| Crystal | Symmetry | Theory | Remark | ΔE_mix vs. P1 RbAlBr6 and P1 RbAlCl6 [meV/atom] |
|---|---|---|---|---|
| RbAlBrCl5 | P1 | vdW-DF3-opt1 | - | -53.26 |
| RbAlBr5Cl | P1 | vdW-DF3-opt1 | - | -21.70 |
| RbAlBr3Cl3 | P1 | r²SCAN+D3(BJ)-ATM | doubtful: it includes the strain energy of another functional's geometry | 3.375 |